Computed values

We ran Slack's formula on r2SCAN's elastic constants on LiBC (P63/mmc) and found that its lattice thermal conductivity at 300 K from the Slack model is 86.3 W/(m K).